Simulation summary

amorphous oxide with a metal composition of In:Ga:Zn = 3:1:1, Ga atom (with a share of the trapped electrons; neighbours O at 1.85, 1.85, 1.89 and 1.91 Å; nearest metal In at 2.95 Å; 2.2 Å from the defect) at an O vacancy (charge 0; the missing O was bonded to 3 In and 1 Ga; nearest metals In at 2.1 Å, In at 2.1 Å, Ga at 2.2 Å, In at 2.4 Å and In at 2.6 Å) | LAK on r²SCAN geometries (remark: such values missed their lab check; a learned potential made the glass; it may ionize in a larger cell) | quadrupole interaction constant C_Q of the ⁷¹Ga nucleus 27.6 MHz | quadrupolar asymmetry 0.56
surface step Al(Me-amd)I2* → AlI$_{2}$* + Me-amd* on the Al/Sc-terminated Al$_{3}$Sc(111) surface, Me-amd: N,N'-dimethylacetamidinate | optB88-vdW//rev-vdW-DF2 (remark: the same calculation in rev-vdW-DF2 missed its lab check; DFT didn't follow the whole path) | apparent activation energy relative to the gas-phase reactant -1.24 eV
the Σ31 (651)[-111] symmetric tilt grain boundary in CsCl-type RuAl | GGA-PBEsol (remark: not checked against measurements) | separation energy 3.84 J/m2
amorphous In-Ga-Zn oxide (In:Ga:Zn = 3:1:2), Ga atom (bonded to 4 O; 3.42 Å from the defect) at an O vacancy holding two H (charge +2; as one H on metal and a hydroxyl; the missing O was bonded to 1 In, 1 Ga and 2 Zn; nearest metals Zn at 1.7 Å, Ga at 2.0 Å, Zn at 2.1 Å, In at 3.0 Å and Ga at 3.4 Å) | r²SCAN (remark: such values missed their lab check; a learned potential made the glass; includes a lasting rearrangement of the glass) | quadrupole interaction constant C_Q of the ⁷¹Ga nucleus -14.2 MHz | quadrupolar asymmetry 0.59
GaAs (F-43m) with Si on 3.7% of the Ga sites (8.1×10²⁰ cm⁻³), periodic array of neutral dopants, at the undoped r2SCAN lattice, no spin-orbit coupling | r²SCAN (remark: the same calculation in HSE06 missed its lab check) | calculated bandgap shift upon doping, measured between the host-like band edges -0.084 eV
bare Mo(110) slab, reaction Ru(tmm)(CO)3 → Ru(tmm)(CO)2* + CO* (Ru(tmm)(CO)3 = tricarbonyl(trimethylenemethane)ruthenium) at a full inhibitor layer of trimethoxy(propyl)silane (bound by Si(nPr)(OMe)3 → SiC5H13O2* + CH2O* + ½ H2; 2.0 per nm²), surface cell area 1.54 nm² | rev-vdW-DF2//r²SCAN+rVV10 (remark: not checked against measurements; from a constrained structure, not a true saddle; the inhibitors move aside, over an unknown barrier; the top may be a constrained point on the way into the layer) | saddle-point energy relative to the isolated reactants 0.74 eV | ΔE$_{TS}$ = E$_{TS}$(with inhibitor) − E$_{TS}$(without inhibitor), best site on each surface 5.49 eV
methylated amorphous SiO2 (a model of SiOCH), with 2.8 Si-CH3 and 1.4 OH per nm², H2 adsorbed on a full inhibitor layer of hexafluoroacetylacetone (enol) (bound by Hhfac + OH* → C5HO2F6* + H2O; 0.7 per nm²), 1.45 nm² cell | r²SCAN+rVV10 (remark: one patch of a glass that a learned potential made; the slab may have a lower form) | adsorption-induced dipole moment per cell, positive if its positive end points away from the surface 0.00 e Å | zero-point correction to the adsorption energy, ΔE$_{ZPE}$ 0.04 eV | harmonic ΔS of adsorption at 250 °C and 1 bar -61 J/(mol K)
H-passivated Ge(100)-2×1 surface with H–Ge–Ge–H dimers, ordered monolayer of the alkene C13H26 (Ge-H* + R-CH=CH2 → Ge-CH2CH2R*, R = undecyl), coverage 3.13 molecules nm⁻², 1 per surface cell | optB88-vdW on rev-vdW-DF2 geometries (remark: this kind of calculation missed its lab check; such changes were mostly too negative) | Φ$_{coated}$ − Φ$_{uncoated}$ (step in E$_{vac}$ at zero band bending) -0.60 eV
tetragonal (P42/nmc) phase of ZrO$_{2}$ doped with In on 6.25% of cation sites, with 1.56% of the O sites vacant for charge compensation, epitaxially strained to the (111) plane of the polar phase at -2% biaxial strain, in its own lowest-energy orientation, single Zr$_{30}$In$_{2}$O$_{63}$ SQS | LDA (remark: not checked against measurements) | ⟨ε$_{∞}$⟩ 5.53
Al–H bond in gas-phase AlH | B2GP-PLYP-D3(BJ)//ωB97X-D3(BJ) (remark: not checked against measurements) | dissociation energy at 0 K 2.96 eV
Zr (zirconium) [P6$_{3}$/mmc], Ta diffusion by exchange with a vacancy, on the Zr sublattice, in a pair with one Zr vacancy | RPBE on r²SCAN geometries (remark: not checked against measurements) | migration barrier within the (001) plane 0.92 eV | upper bound on the 3D migration barrier 1.09 eV | highest saddle-point energy for solute jumps, relative to the most stable solute–vacancy pair 0.92 eV | E$_{b}$(solute–vacancy), with E$_{b}$ > 0 for attraction 0.07 eV
4H-SiC [P63mc], Hg on Si's site, on the hexagonal site of Si, net spin 3 μB at charge +1 and 2 μB at charge 0 | HISS (remark: such values missed their lab check) | vertical emission energy for radiative capture of an electron by the defect in charge state +1 2.57 eV | vertical optical ionization energy, electron to the conduction band, initial charge state 0 3.19 eV | vertical transition energy for radiative hole capture, initial charge state 0 0.49 eV | vertical optical ionization energy, hole to the valence band, initial charge state +1 1.11 eV
BeO (beryllia) [P6$_{3}$mc], [0001](10-10) slip, cut between adjacent atomic planes with a spacing of 1.55 Å | PBEsol on r²SCAN geometries (remark: not checked against measurements; a relaxation didn't converge; the crystal came apart on this path, so it's no barrier to slip) | unstable stacking energy, atoms relaxed only perpendicular to the fault plane 3793 mJ/m²
gas-phase ion-pair formation e⁻ + ZnMe(NMe2) → ZnMe⁺ + NMe2⁻ + e⁻ | ωB97M-V//ωB97X-D3(BJ) (remark: not checked against measurements) | thermochemical threshold at 0 K 9.73 eV
monoclinic zirconium dioxide, (V$_\text{O}$ + V$_\text{O}$) complex, charge -1, spin 1/2, on the O site with 4 Zr at a mean 2.21 Å and the O site with 4 Zr at a mean 2.21 Å, about Ci symmetry, nucleus: Zr with 6 O at 2.05 to 2.26 Å, 3.46 Å from the atom with the most spin, mean of 2 alike | HSE (remark: hardly checked against measurements for such a metal; much of the isotropic part may be the PAW potential's error; the isotropic part is numerically unsure by about 3 MHz; the orbital term is left out, and may be large; the isotropic part lacks core polarization) | ⁹¹Zr hyperfine interaction tensor eigenvalue closest to zero -0.05 MHz | intermediate-magnitude principal value of the ⁹¹Zr hyperfine tensor 0.75 MHz | A(⁹¹Zr) principal value (largest in magnitude) -4.34 MHz
zinc-blende ZnS [F-43m], vacancy of S, in its lowest form at each charge | r²SCAN (remark: not checked against measurements) | trap level E$_{t}$ − E$_{v}$ (2+/0) 1.17 eV | ∂(ε(+2/0) − E$_{VBM}$)/∂P -128 meV/GPa | pressure coefficient of the (+2/0) transition level relative to the conduction band, as depth below the CBM 186 meV/GPa